First-principles data

HSE06 on r2SCAN geometries run on amorphous In-Zn mixed oxide with a molar In-to-Zn ratio of 1:1, In atom (bonded to 5 O; to 6 O without the defect; 2.24 Å from the defect) at an O vacancy (charge 0; the missing O was bonded to 4 In; nearest metals In at 1.9 Å, In at 2.1 Å, In at 2.2 Å, In at 2.4 Å and Zn at 3.5 Å) (remark: such values missed their lab check, which had only other elements; a learned potential made the glass; it may ionize in a larger cell) finished: ¹¹⁵In quadrupole coupling C_Q (eQV_zz/h) = -208 MHz
r2SCAN run on amorphous In-Zn mixed oxide with a molar In-to-Zn ratio of 5:1, In atom (bonded to 6 O; 3.54 Å from the defect) at an O vacancy holding two H (charge 0; as two H on metals; the missing O was bonded to 4 In and 1 Zn; nearest metals Zn at 1.7 Å, In at 2.4 Å, In at 2.6 Å, In at 2.7 Å and In at 2.7 Å) (remark: such values missed their lab check, which had only other elements; a learned potential made the glass) finished: ¹¹⁵In quadrupole coupling C_Q (eQV_zz/h) = -215 MHz, EFG asymmetry parameter η = 0.04
HSE06 on r2SCAN geometries run on amorphous phase of InGaZnO4 (3 K/ps quench), In atom (bonded to 6 O; 3.99 Å from the defect) at interstitial H (charge -1; as H on metal; nearest metals Zn at 1.5 Å, Ga at 2.5 Å, Ga at 2.7 Å, In at 2.9 Å and Ga at 3.0 Å) (remark: such values missed their lab check, which had only other elements; a learned potential made the glass; usually not the lowest form at this charge; includes a lasting rearrangement of the glass) finished: ¹¹⁵In quadrupole coupling C_Q (eQV_zz/h) = 169 MHz
HSE06 on r2SCAN geometries run on amorphous In-Ga mixed oxide with a molar In-to-Ga ratio of 3:1, In atom (bonded to 6 O; 3.53 Å from the defect) at an O vacancy holding two H (charge 0; as two H on metals; the missing O was bonded to 2 In and 2 Ga; nearest metals Ga at 2.1 Å, In at 2.1 Å, Ga at 2.2 Å, In at 2.5 Å and Ga at 3.3 Å) (remark: such values missed their lab check, which had only other elements; a learned potential made the glass) finished: ¹¹⁵In quadrupole coupling C_Q (eQV_zz/h) = -113 MHz
LAK on r2SCAN geometries run on amorphous indium gallium zinc oxide with an atomic ratio of In:Ga:Zn = 2:1:1, In atom (bonded to 5 O and 1 H; to 6 O without the defect; 2.19 Å from the defect) at an O vacancy holding one H (charge +1; as H on metal; the missing O was bonded to 4 In; nearest metals In at 2.0 Å, In at 2.3 Å, In at 2.5 Å, In at 2.7 Å and In at 3.6 Å) (remark: such values missed their lab check, which had only other elements; a learned potential made the glass) finished: ¹¹⁵In quadrupole coupling C_Q (eQV_zz/h) = 282 MHz
r2SCAN run on amorphous In2O3, In atom (bonded to 6 O; 3.84 Å from the defect) at interstitial H (charge +1; as a hydroxyl; nearest metals In at 2.9 Å, In at 2.9 Å, In at 2.9 Å, In at 3.1 Å and In at 3.1 Å) (remark: such values missed their lab check, which had only other elements; a learned potential made the glass) finished: ¹¹⁵In quadrupole coupling C_Q (eQV_zz/h) = 208 MHz, EFG asymmetry parameter η = 0.70
r2SCAN run on amorphous indium gallium zinc oxide with an atomic ratio of In:Ga:Zn = 4:1:1, In atom (bonded to 5 O; 3.93 Å from the defect) at interstitial H (charge -1; as H on metal; nearest metals Zn at 1.7 Å, In at 2.1 Å, Ga at 2.2 Å, In at 3.2 Å and In at 3.7 Å) (remark: such values missed their lab check, which had only other elements; a learned potential made the glass; usually not the lowest form at this charge; includes a lasting rearrangement of the glass) finished: ¹¹⁵In quadrupole coupling C_Q (eQV_zz/h) = 225 MHz, EFG asymmetry parameter η = 0.72
r2SCAN run on amorphous indium gallium zinc oxide with an atomic ratio of In:Ga:Zn = 2:1:2, In atom (bonded to 6 O; 3.51 Å from the defect) at an O vacancy holding two H (charge 0; as two H on metals; the missing O was bonded to 1 In, 1 Ga and 2 Zn; nearest metals Zn at 2.0 Å, Zn at 2.0 Å, Ga at 2.5 Å, In at 2.8 Å and Zn at 3.1 Å) (remark: such values missed their lab check, which had only other elements; a learned potential made the glass; includes a lasting rearrangement of the glass) finished: ¹¹⁵In quadrupole coupling C_Q (eQV_zz/h) = 192 MHz, EFG asymmetry parameter η = 0.42
HSE06 on r2SCAN geometries run on amorphous In-Ga-Zn oxide (In:Ga:Zn = 2:2:1), In atom (bonded to 5 O; to 6 O without the defect; 3.60 Å from the defect) at interstitial H (charge +1; as a hydroxyl; nearest metals In at 2.4 Å, In at 2.6 Å, Ga at 2.7 Å, In at 3.1 Å and In at 3.3 Å) (remark: such values missed their lab check, which had only other elements; a learned potential made the glass; includes a lasting rearrangement of the glass; the sign means little, as η is near 1) finished: ¹¹⁵In quadrupole coupling C_Q (eQV_zz/h) = 267 MHz
r2SCAN run on amorphous indium gallium zinc oxide with an atomic ratio of In:Ga:Zn = 3:1:2, In atom (bonded to 5 O at 2.07 to 2.42 Å), pristine, quenched model 2 (remark: such values missed their lab check, which had only other elements; a learned potential made the glass) finished: ¹¹⁵In quadrupole coupling C_Q (eQV_zz/h) = -260 MHz, EFG asymmetry parameter η = 0.65
LAK on r2SCAN geometries run on amorphous In-Ga oxide (In:Ga = 1:1), In atom (bonded to 5 O at 2.10 to 2.24 Å), defect-free, quenched sample 4 (remark: such values missed their lab check, which had only other elements; a learned potential made the glass) finished: ¹¹⁵In quadrupole coupling C_Q (eQV_zz/h) = 235 MHz
r2SCAN run on amorphous indium gallium zinc oxide with an atomic ratio of In:Ga:Zn = 1:1:2, In atom (bonded to 5 O and 1 H; to 5 O without the defect; 2.05 Å from the defect) at interstitial H (charge -1; as H on metal; nearest metals Zn at 1.7 Å, In at 2.1 Å, Zn at 2.3 Å, Ga at 2.6 Å and In at 3.2 Å) (remark: such values missed their lab check, which had only other elements; a learned potential made the glass; usually not the lowest form at this charge) finished: ¹¹⁵In quadrupole coupling C_Q (eQV_zz/h) = -235 MHz, EFG asymmetry parameter η = 0.88
HSE06 on r2SCAN geometries run on amorphous In-Ga mixed oxide with a molar In-to-Ga ratio of 1:2, In atom (bonded to 6 O; 2.39 Å from the defect) at an O vacancy (charge +2; the missing O was bonded to 2 In and 1 Ga; nearest metals Ga at 2.1 Å, In at 2.4 Å, In at 2.7 Å, Ga at 3.0 Å and Ga at 3.4 Å) (remark: such values missed their lab check, which had only other elements; a learned potential made the glass) finished: ¹¹⁵In quadrupole coupling C_Q (eQV_zz/h) = -203 MHz
HSE06 on r2SCAN geometries run on amorphous In-Zn mixed oxide with a molar In-to-Zn ratio of 2:1, In atom (bonded to 5 O; 2.62 Å from the defect) at interstitial H (charge +1; as a hydroxyl; nearest metals Zn at 2.4 Å, Zn at 2.5 Å, In at 2.6 Å, In at 2.7 Å and In at 2.9 Å) (remark: such values missed their lab check, which had only other elements; a learned potential made the glass) finished: ¹¹⁵In quadrupole coupling C_Q (eQV_zz/h) = 205 MHz
HSE06 on r2SCAN geometries run on amorphous indium gallium zinc oxide with an atomic ratio of In:Ga:Zn = 1:2:1, In atom (bonded to 6 O; 3.76 Å from the defect) at an O vacancy holding one H (charge +1; as H on metal; the missing O was bonded to 3 Ga; nearest metals Ga at 1.9 Å, Ga at 2.3 Å, Ga at 2.3 Å, Zn at 2.5 Å and Ga at 3.4 Å) (remark: such values missed their lab check, which had only other elements; a learned potential made the glass) finished: ¹¹⁵In quadrupole coupling C_Q (eQV_zz/h) = 211 MHz
HSE06 on r2SCAN geometries run on amorphous In-Zn mixed oxide with a molar In-to-Zn ratio of 1:3, In atom (bonded to 6 O; 3.95 Å from the defect) at an O vacancy (charge 0; the missing O was bonded to 2 In and 2 Zn; nearest metals Zn at 1.6 Å, Zn at 1.8 Å, In at 1.9 Å, In at 2.8 Å and Zn at 2.9 Å) (remark: such values missed their lab check, which had only other elements; a learned potential made the glass; the sign means little, as η is near 1) finished: ¹¹⁵In quadrupole coupling C_Q (eQV_zz/h) = 171 MHz
LAK on r2SCAN geometries run on amorphous indium gallium zinc oxide with an atomic ratio of In:Ga:Zn = 1:1:4, In atom (bonded to 5 O; to 6 O without the defect; 2.42 Å from the defect) at an O vacancy (charge +2; the missing O was bonded to 2 In and 2 Zn; nearest metals Zn at 2.4 Å, In at 2.4 Å, In at 2.4 Å, Zn at 2.9 Å and Zn at 3.4 Å) (remark: such values missed their lab check, which had only other elements; a learned potential made the glass) finished: ¹¹⁵In quadrupole coupling C_Q (eQV_zz/h) = 337 MHz
r2SCAN run on amorphous indium gallium zinc oxide with an atomic ratio of In:Ga:Zn = 3:2:1, In atom (bonded to 6 O and 1 H; to 6 O without the defect; 2.27 Å from the defect) at an O vacancy holding one H (charge +1; as H on metal; the missing O was bonded to 2 In and 2 Ga; nearest metals In at 2.0 Å, Ga at 2.3 Å, In at 2.3 Å, Ga at 2.4 Å and In at 2.9 Å) (remark: such values missed their lab check, which had only other elements; a learned potential made the glass) finished: ¹¹⁵In quadrupole coupling C_Q (eQV_zz/h) = 163 MHz, EFG asymmetry parameter η = 0.30
LAK on r2SCAN geometries run on amorphous indium gallium zinc oxide with an atomic ratio of In:Ga:Zn = 3:1:1, In atom (bonded to 6 O; 3.94 Å from the defect) at interstitial H (charge +1; as a hydroxyl; nearest metals Zn at 2.4 Å, Zn at 2.4 Å, In at 2.6 Å, Zn at 2.8 Å and Zn at 2.9 Å) (remark: such values missed their lab check, which had only other elements; a learned potential made the glass) finished: ¹¹⁵In quadrupole coupling C_Q (eQV_zz/h) = 179 MHz
LAK on r2SCAN geometries run on amorphous In-Ga-Zn oxide (In:Ga:Zn = 1:3:2), In atom (bonded to 5 O; 3.57 Å from the defect) at an O vacancy holding one H (charge -1; as H on metal; the missing O was bonded to 2 Ga and 1 Zn; nearest metals Zn at 1.9 Å, Ga at 2.0 Å, Ga at 2.7 Å, Ga at 3.2 Å and In at 3.4 Å) (remark: such values missed their lab check, which had only other elements; a learned potential made the glass; metals trap two of the electrons, and in HSE06 such forms are almost never as stable as charge +1) finished: ¹¹⁵In quadrupole coupling C_Q (eQV_zz/h) = 178 MHz
HSE06 on r2SCAN geometries run on amorphous In-Zn mixed oxide with a molar In-to-Zn ratio of 1:5, In atom (bonded to 5 O; 2.70 Å from the defect) at interstitial H (charge -1; as a hydroxyl; nearest metals Zn at 2.4 Å, Zn at 2.5 Å, Zn at 2.5 Å, Zn at 2.6 Å and Zn at 2.7 Å) (remark: such values missed their lab check, which had only other elements; a learned potential made the glass; metals trap two of the electrons, and in HSE06 such forms are almost never as stable as charge +1; includes a lasting rearrangement of the glass) finished: ¹¹⁵In quadrupole coupling C_Q (eQV_zz/h) = -381 MHz
HSE06 on r2SCAN geometries run on amorphous indium gallium zinc oxide with an atomic ratio of In:Ga:Zn = 2:1:3, In atom (bonded to 6 O at 2.12 to 2.31 Å), pristine, quenched model 2 (remark: such values missed their lab check, which had only other elements; a learned potential made the glass; the sign means little, as η is near 1) finished: ¹¹⁵In quadrupole coupling C_Q (eQV_zz/h) = 162 MHz
HSE06 on r2SCAN geometries run on amorphous indium gallium zinc oxide with an atomic ratio of In:Ga:Zn = 5:1:3, In atom (bonded to 6 O; 3.31 Å from the defect) at an O vacancy (charge +2; the missing O was bonded to 2 In, 1 Ga and 1 Zn; nearest metals In at 2.3 Å, In at 2.3 Å, Zn at 2.5 Å, Ga at 2.9 Å and In at 3.3 Å) (remark: such values missed their lab check, which had only other elements; a learned potential made the glass; the structure isn't a minimum in HSE06; includes a lasting rearrangement of the glass) finished: ¹¹⁵In quadrupole coupling C_Q (eQV_zz/h) = -164 MHz
r2SCAN run on amorphous indium gallium zinc oxide with an atomic ratio of In:Ga:Zn = 4:2:3, In atom (bonded to 5 O; 3.76 Å from the defect) at an O vacancy holding two H (charge +2; as one H on metal and a hydroxyl; the missing O was bonded to 4 In; nearest metals In at 2.1 Å, In at 2.3 Å, In at 2.6 Å, In at 2.6 Å and In at 3.3 Å) (remark: such values missed their lab check, which had only other elements; a learned potential made the glass) finished: ¹¹⁵In quadrupole coupling C_Q (eQV_zz/h) = -258 MHz, EFG asymmetry parameter η = 0.65
HSE06 on r2SCAN geometries run on amorphous In-Ga mixed oxide with a molar In-to-Ga ratio of 2:1, In atom (bonded to 6 O; 3.83 Å from the defect) at interstitial H (charge -1; as a hydroxyl; nearest metals Ga at 2.3 Å, In at 2.6 Å, Ga at 2.7 Å, In at 3.0 Å and Ga at 3.5 Å) (remark: such values missed their lab check, which had only other elements; a learned potential made the glass; it may ionize in a larger cell; metals trap two of the electrons, and in HSE06 such forms are almost never as stable as charge +1; includes a lasting rearrangement of the glass) finished: ¹¹⁵In quadrupole coupling C_Q (eQV_zz/h) = -161 MHz